Formula & Symmetry & Functional & Formation energy [eV atom⁻¹] \\
\hline
Al2 Ga4 P1 Sb5 & P3m1 & PBEsol & -0.12 \\